crystal, space group, method, result
Cr2Mg3Si3O12 garnet, -, r2SCAN+U, electron DOS mass mde 32 m_0; CB effective density of states at room temperature 4.5e+21 per cm³; energy distance to the next-lowest conduction band with the same spin orientation 0.00 eV; effective mass (holes) 4.8 m_0; valence band DOS mass 6.5 m_0; NV (300 K) 4.2e+20 per cm³
Ba4Sb2O9, P63/m, r²SCAN, electron DOS mass mde 0.44 m_0; CB effective density of states at room temperature 7.3e+18 per cm³; splitting between the lowest and second-lowest conduction bands 0.63 eV; effective mass (holes) 4.6 m_0; valence band DOS mass 14 m_0; NV (300 K) 1.3e+21 per cm³
NpCl2F, Cm, r2SCAN+rVV10, electron DOS mass mde 11 m_0; CB effective density of states at room temperature 9.5e+20 per cm³; energy distance to the next-lowest conduction band with the same spin orientation 0.03 eV; E_CBM(opposite spin) − E_CBM 0.79 eV; valence band DOS mass 16 m_0; NV (300 K) 1.6e+21 per cm³
C4H9Br2NO2, P2_12_12_1, r2SCAN+rVV10, electron DOS mass mde 13 m_0; CB effective density of states at room temperature 1.2e+21 per cm³; splitting between the lowest and second-lowest conduction bands 0.00 eV; effective mass (holes) 25 m_0; valence band DOS mass 20 m_0; NV (300 K) 2.3e+21 per cm³
SbXe2F9, Cc, r2SCAN+rVV10, electron DOS mass mde 2.2 m_0; CB effective density of states at room temperature 8e+19 per cm³; splitting between the lowest and second-lowest conduction bands 0.19 eV; effective mass (holes) 29 m_0; valence band DOS mass 23 m_0; NV (300 K) 2.7e+21 per cm³
C7H6AgF3N2O2, P-1, r2SCAN+rVV10, electron DOS mass mde 5.7 m_0; CB effective density of states at room temperature 3.4e+20 per cm³; splitting between the lowest and second-lowest conduction bands 0.12 eV; effective mass (holes) 4.5 m_0; valence band DOS mass 4.3 m_0; NV (300 K) 2.2e+20 per cm³
zinc(II) carbonate (ZnCO3), Pnma, r²SCAN, electron DOS mass mde 2.5 m_0; CB effective density of states at room temperature 1e+20 per cm³; splitting between the lowest and second-lowest conduction bands 0.00 eV; effective mass (holes) 3.9 m_0; valence band DOS mass 11 m_0; NV (300 K) 9.2e+20 per cm³
MoKO3F, P2_1/m, r²SCAN, electron DOS mass mde 16 m_0; CB effective density of states at room temperature 1.5e+21 per cm³; splitting between the lowest and second-lowest conduction bands 0.00 eV; effective mass (holes) 12 m_0; valence band DOS mass 25 m_0; NV (300 K) 3.2e+21 per cm³
LiTlCoF6, P42nm, r2SCAN+U, electron DOS mass mde 0.66 m_0; CB effective density of states at room temperature 1.3e+19 per cm³; energy distance to the next-lowest conduction band with the same spin orientation 0.86 eV; valence band DOS mass 29 m_0; NV (300 K) 3.8e+21 per cm³; splitting between the top valence band and the next same-spin band 0.00 eV
BaTlSCl, R3m, r2SCAN+rVV10, electron DOS mass mde 0.42 m_0; CB effective density of states at room temperature 6.8e+18 per cm³; splitting between the lowest and second-lowest conduction bands 1.70 eV; effective mass (holes) 1.7 m_0; valence band DOS mass 1.8 m_0; NV (300 K) 5.8e+19 per cm³
Mg2Rb3I2Br5, I4/mmm, r2SCAN+rVV10, electron DOS mass mde 0.49 m_0; CB effective density of states at room temperature 8.5e+18 per cm³; splitting between the lowest and second-lowest conduction bands 0.90 eV; effective mass (holes) 2.5 m_0; valence band DOS mass 3.9 m_0; NV (300 K) 1.9e+20 per cm³
calcium plutonium nitride (Ca3PuN4), C2/m, r²SCAN, electron DOS mass mde 5.4 m_0; CB effective density of states at room temperature 3.1e+20 per cm³; energy distance to the next-lowest conduction band with the same spin orientation 0.00 eV; E_CBM(opposite spin) − E_CBM 0.29 eV; effective mass (holes) 1.5 m_0; valence band DOS mass 3.3 m_0
C10H24N2NiO6, C2, r2SCAN+rVV10, electron DOS mass mde 13 m_0; CB effective density of states at room temperature 1.1e+21 per cm³; energy distance to the next-lowest conduction band with the same spin orientation 0.17 eV; E_CBM(opposite spin) − E_CBM 0.75 eV; effective mass (holes) 6.9 m_0; valence band DOS mass 3.5 m_0
Sr5OSe4, I4, r2SCAN+rVV10, electron DOS mass mde 1.2 m_0; CB effective density of states at room temperature 3.2e+19 per cm³; splitting between the lowest and second-lowest conduction bands 0.43 eV; effective mass (holes) 0.94 m_0; valence band DOS mass 1.8 m_0; NV (300 K) 6e+19 per cm³
cesium praseodymium thorium telluride (Cs2Pr2ThTe6), C2/m, r2SCAN+rVV10, electron DOS mass mde 1.4 m_0; CB effective density of states at room temperature 4e+19 per cm³; splitting between the lowest and second-lowest conduction bands 0.15 eV; effective mass (holes) 0.79 m_0; valence band DOS mass 1.8 m_0; NV (300 K) 5.9e+19 per cm³
potassium yttrium neptunium sulfide (K4Y3NpS8), R-3m, r2SCAN+rVV10, electron DOS mass mde 0.65 m_0; CB effective density of states at room temperature 1.3e+19 per cm³; energy distance to the next-lowest conduction band with the same spin orientation 0.01 eV; E_CBM(opposite spin) − E_CBM 0.13 eV; effective mass (holes) 2.1 m_0; valence band DOS mass 2.7 m_0
Bi14O24Se, P1, r²SCAN, electron DOS mass mde 2.4 m_0; CB effective density of states at room temperature 9.2e+19 per cm³; splitting between the lowest and second-lowest conduction bands 0.09 eV; effective mass (holes) 6.0 m_0; valence band DOS mass 6.2 m_0; NV (300 K) 3.9e+20 per cm³
bismuth titanium oxide (Bi2TiO5), Pnma, r²SCAN, electron DOS mass mde 2.5 m_0; CB effective density of states at room temperature 9.8e+19 per cm³; splitting between the lowest and second-lowest conduction bands 0.06 eV; effective mass (holes) 1.8 m_0; valence band DOS mass 4.7 m_0; NV (300 K) 2.6e+20 per cm³
potassium gold hydride (K2AuH), Cmcm, r2SCAN+rVV10, electron DOS mass mde 1.1 m_0; CB effective density of states at room temperature 2.9e+19 per cm³; splitting between the lowest and second-lowest conduction bands 1.53 eV; effective mass (holes) 1.2 m_0; valence band DOS mass 2.3 m_0; NV (300 K) 8.9e+19 per cm³
strontium lanthanum neptunium oxide (Sr2LaNpO6), P2_1/c, r²SCAN, electron DOS mass mde 28 m_0; CB effective density of states at room temperature 3.7e+21 per cm³; energy distance to the next-lowest conduction band with the same spin orientation 0.00 eV; effective mass (holes) 26 m_0; valence band DOS mass 12 m_0; NV (300 K) 1e+21 per cm³
FeMg3Ca4Si8O24, P1, r2SCAN+U, electron DOS mass mde 6.0 m_0; CB effective density of states at room temperature 3.7e+20 per cm³; energy distance to the next-lowest conduction band with the same spin orientation 0.02 eV; E_CBM(opposite spin) − E_CBM 0.00 eV; valence band DOS mass 14 m_0; NV (300 K) 1.2e+21 per cm³
calcium manganese protactinium oxide (Ca2MnPaO6), P2_1/c, r2SCAN+U, electron DOS mass mde 6.6 m_0; CB effective density of states at room temperature 4.3e+20 per cm³; energy distance to the next-lowest conduction band with the same spin orientation 0.00 eV; effective mass (holes) 1.7 m_0; valence band DOS mass 3.2 m_0; NV (300 K) 1.4e+20 per cm³
WTl2OF5, I4mm, r2SCAN+U+rVV10, electron DOS mass mde 0.47 m_0; CB effective density of states at room temperature 8.1e+18 per cm³; energy distance to the next-lowest conduction band with the same spin orientation 0.23 eV; E_CBM(opposite spin) − E_CBM 0.13 eV; effective mass (holes) 16 m_0; valence band DOS mass 12 m_0
Hf-Pd-In-Bi compound Hf2Pd2InBi, I-42d, r²SCAN, electron DOS mass mde 0.91 m_0; CB effective density of states at room temperature 2.2e+19 per cm³; splitting between the lowest and second-lowest conduction bands 0.00 eV; effective mass (holes) 0.66 m_0; valence band DOS mass 2.0 m_0; NV (300 K) 6.9e+19 per cm³